Simulation summary

| compound | symmetry | system | theory | remark | log10 of the diffusivity in m²/s (100 °C) | log10 of the diffusivity in m²/s (400 °C) | log10 of the diffusivity in m²/s (800 °C) | activation energy of diffusion (Arrhenius slope at 400 °C) [eV] | log10 of the diffusion prefactor D0 in m²/s (400 °C) |
|---|---|---|---|---|---|---|---|---|---|
| WN | Pm-3m | Ar migration by the interstitial mechanism, at rest Ar takes a site of N and pushes that atom out | PBEsol + harmonic transition-state theory on rescaled r²SCAN geometries and vibrations | not checked against measurements; the lowest interstitial has a host atom off its site, which may take a high barrier to reach; in the undisturbed crystal it would dissolve less, bind to vacancies much more strongly and perhaps move faster; the small cell strains the interstitial, raising its energy; one saddle of the network is mostly a move of host atoms, with an assumed prefactor; a lower path may have been missed; most of the impurity would be trapped at vacancies, so a measured diffusivity would be lower; reaching this path from the most stable site may cost more | -52.8 | -32.7 | -23.4 | 3.34 | -7.7 |
| ZrSi₂ (zirconium silicide) | Cmcm | S hopping between interstitial positions, parallel to [100], the direction of highest diffusivity, at equilibrium S replaces one Si and pushes it off its site | PBEsol + harmonic transition-state theory on rescaled r²SCAN geometries and vibrations | not checked against measurements; one saddle of the network is mostly a move of host atoms, with an assumed prefactor; most of the impurity would be trapped at vacancies, so a measured diffusivity would be lower | -21.2 | -14.8 | -11.9 | 1.05 | -6.9 |
| CoSi2 | Fm-3m | Ar migration by the interstitial mechanism, at rest Ar takes a site of Co and pushes that atom out | RPBE + harmonic transition-state theory on rescaled r²SCAN geometries and vibrations | not checked against measurements; the small cell strains the saddle, raising its energy; one saddle of the network is mostly a move of host atoms, with an assumed prefactor; an unconverged hop may be higher; a lower path may have been missed | -42.7 | -26.6 | -19.1 | 2.69 | -6.5 |
| Pd₂Si (palladium silicide) | P6̄2m | He hopping between interstitial positions, along [001], the slowest diffusion direction | PBEsol + harmonic transition-state theory on rescaled r²SCAN geometries and vibrations | not checked against measurements | -31.6 | -20.0 | -14.7 | 1.93 | -5.6 |
| RuO2 | P42/mnm | C migration by the interstitial mechanism, in the fastest direction, along [001] | r²SCAN+rVV10 + harmonic transition-state theory on rescaled r²SCAN geometries and vibrations | not checked against measurements; run without spin, though r2SCAN would give the crystal moments; one hop wasn't confirmed by a DFT saddle, so a barrier may be higher; most of the impurity would be trapped at vacancies, so a measured diffusivity would be lower | -20.9 | -14.7 | -11.9 | 1.02 | -7.1 |
| TaC (tantalum carbide) | Fm3̄m | I hopping between interstitial positions, at the energy minimum I displaces one C atom and sits on its lattice site | r²SCAN + harmonic transition-state theory | not checked against measurements; the small cell strains the interstitial, raising its energy; the small cell strains the saddle, raising its energy; a lower path may have been missed; most of the impurity would be trapped at vacancies, so a measured diffusivity would be lower | -78.7 | -46.8 | -32.0 | 5.31 | -7.0 |
| NiSi (nickel silicide) | Pnma | O hopping between interstitial positions, along the [010] axis of maximum diffusivity | RPBE + harmonic transition-state theory on rescaled r²SCAN geometries and vibrations | not checked against measurements | -12.4 | -9.8 | -8.8 | 0.40 | -6.8 |
| Zr | P6₃/mmc | F hopping between interstitial positions, direction of lowest diffusivity, approximately isotropic | r²SCAN + harmonic transition-state theory | not checked against measurements | -24.3 | -16.3 | -12.6 | 1.33 | -6.4 |
| Mo3Al | Pm-3n | C migration by the interstitial mechanism | PBEsol + harmonic transition-state theory on rescaled r²SCAN geometries and vibrations | not checked against measurements | -15.0 | -11.4 | -9.7 | 0.61 | -6.9 |
| Ta₂AlC (tantalum aluminum carbide) | P6₃/mmc | Cl hopping between interstitial positions, fast-diffusion direction, parallel to the (001) plane | RPBE + harmonic transition-state theory on rescaled r²SCAN geometries and vibrations | not checked against measurements | -35.2 | -22.1 | -16.1 | 2.17 | -5.9 |